Calculations on a Sn atom (in Cl2Sn; bonded to 2 Cl, and to Si of the surface) of reacted SnCl4 (split into Cl2Sn (on Si) and 2 × Cl (on Si)) on bare Si(100), with buckled dimers (p(2×2)) (coverage 0.85 per nm²) with r2SCAN ΔSCF on r2SCAN+rVV10 geometries (remark: not checked against measurements; other products may be lower) yield an initial-state part of the Sn 3d5/2 shift (relative to Sn bonded to 4 Cl in gaseous SnCl4) of -0.65 eV.